| Compound | Space group | Functional | Formation energy [eV/atom] | experimental value |
|---|---|---|---|---|
| CaZn2 | No. 74 | HSE06+D3 | -0.26 | formation enthalpy -22.5 kcal/mol (298 K) |
| cryolite-type K3YF6 | No. 14 | r2SCAN+D3 | -3.61 | - |
| rock-salt HfN | Fm-3m | HSE06 | -1.76 | formation enthalpy -88.2 kcal/mol (B1, 298 K) |
| CsSmGeSe4 | No. 19 | revPBE+D3 | -1.16 | - |